[PET-OMAD-S (machine-learned potential)] GePb3C3Sn (R3m) (remark: without LO-TO splitting): highest zone-center phonon frequency = 591 cm⁻¹
[r²SCAN] Ta2HfAsP2 (Amm2): electron-phonon coupling constant λ = 0.451, electrons' mean free path at 300 K = 3.599 nm
[r²SCAN] W2Pt3 (I4/mmm) (remark: without LO-TO splitting): highest zone-center phonon frequency = 192 cm⁻¹
[rev-vdW-DF2] CsRb2Au3Bi2 (R-3m): calculated band gap = 0.91 eV
[GGA-PBEsol] V4In2CO (P-3m1): elastic constant C33 = 267.4 GPa, elastic constant C44 = 90.00 GPa, Poisson's ratio (Hill average) = 0.312, longitudinal speed of sound in a polycrystal = 5.722 km/s, transverse speed of sound in a polycrystal = 2.992 km/s, elastic Debye temperature = 421.5 K
[MACE-MPA-0+D3(BJ) (machine-learned potential)] Hf2SnS2Se4 (P3m1), +2% uniaxial strain along [11-20] (remark: without LO-TO splitting): highest zone-center phonon frequency = 307 cm⁻¹
[r²SCAN] Eu2Mg2SiGe (Pmc2_1): volume = 24.0 Å³ per atom
[PBEsol+DMFT] CoPb2I6 (C2/m): largest lasting moment of a d shell in the paramagnet = 2.959 μB, largest instantaneous moment of a d shell = 2.968 μB